Computed values

Calculations on holes in bismuth indate (BiInO3) in Pcca, orthorhombic with r2SCAN + SOC yield a peak thermoelectric power factor per relaxation time at 300 K of 20 ×10¹⁰ W/(m K² s), a peak thermoelectric power factor per relaxation time at 600 K of 32 ×10¹⁰ W/(m K² s) and a peak thermoelectric power factor per relaxation time at 900 K of 36 ×10¹⁰ W/(m K² s). With r²SCAN, we obtain for Fe4Si3Ti in P4/mmm, tetragonal (temperature: 600 K) a median mean free path of heat-carrying phonons of 15 nm, a thermal-conductivity-weighted median phonon group velocity of 3.8 km s⁻¹ and a median lifetime of heat-carrying phonons of 4.8 ps. With r²SCAN, we obtain for Ga2SSi in I-42d, tetragonal (temperature: 600 K) a κ_lat of 5.8 W/mK, a lattice thermal conductivity without isotope scattering of 5.9 W/mK, a κ_L at 100 nm grain size of 3.3 W/mK, a lattice component of thermal diffusivity of 3.1 mm²/s, an isochoric heat capacity per unit volume of 1.87 MJ/(m³ K) and a heat-capacity-weighted anharmonic phonon linewidth as a percentage of frequency of 3.3. With r2SCAN + SOC, we obtain for free carriers (electrons) in ordered MgTe0.5S0.5 in I-42d, tetragonal a thermoelectric power (TEP) at 600 K with doping of 1e+18 per cubic centimetre of -532 μV/K, a thermoelectric power (TEP) at 600 K with doping of 1e+19 per cubic centimetre of -341 μV/K, a thermoelectric power (TEP) at 600 K with doping of 1e+20 per cubic centimetre of -177 μV/K and a thermoelectric power (TEP) at 600 K with doping of 1e+21 per cubic centimetre of -55 μV/K. Calculations on AlFeNbRu in F-43m, cubic (temperature: 600 K) with r²SCAN yield a median mean free path of heat-carrying phonons of 36 nm, a thermal-conductivity-weighted median phonon group velocity of 3.6 km s⁻¹ and a median lifetime of heat-carrying phonons of 8.3 ps. With r2SCAN + SOC, we obtain for BaHfOS2 in P4/mmm, tetragonal an intrinsic charge-carrier density (n_i, 900 K) of 1e+16 cm⁻³. Calculations on O6TeW in R-3, rhombohedral with r²SCAN yield a W c-axis RMS displacement at 298 K of 0.049 Å, a u_rms,⊥c(W, 298 K) of 0.051 Å, a Te c-axis RMS displacement at 298 K of 0.049 Å, a u_rms,⊥c(Te, 298 K) of 0.050 Å, an O c-axis RMS displacement at 298 K of 0.077 Å and a u_rms,⊥c(O, 298 K) of 0.075 Å. Calculations on free carriers (electrons) in tetragonal AuBr3Cs perovskite with r2SCAN + SOC (remark: The undoped crystal's own electrons and holes change the coefficient by 10 μV/K or more up to 10¹⁹ per cm³ at 600 K and up to 10¹⁹ at 900 K, and the second set's often at heavier doping and lower temperature too. Those values hang on the gap, and on giving electrons and holes the same relaxation time. r2SCAN usually makes a gap too narrow. HSE06 gives these bands a gap of 0.72 eV) yield a thermoelectric power (TEP) at 900 K with doping of 1e+18 per cubic centimetre of -30 μV/K, a thermoelectric power (TEP) at 900 K with doping of 1e+19 per cubic centimetre of -152 μV/K, a thermoelectric power (TEP) at 900 K with doping of 1e+20 per cubic centimetre of -199 μV/K and a thermoelectric power (TEP) at 900 K with doping of 1e+21 per cubic centimetre of -53 μV/K.